clean (110) facet of Mo, MoCl5 adsorbed on a full inhibitor layer of thiophene (bound by thiophene → C4H4S*; 2.6 per nm²), 1.54 nm² cell by r²SCAN+rVV10 => closest Mo···S contact, Mo of the molecule to S of an inhibitor 2.65 angstrom, shortest distance from the molecule's Cl to the surface's Mo 2.45 angstrom, z(Mo, precursor) − z(top heavy atom, undisturbed layer) 2.0 angstrom, Bader charge of the adsorbate -1.00 e